Calculated properties

[PBE+SOC] InSSbTe2, nanosheet (remark: doubtful): electron affinity χ = 5.31 eV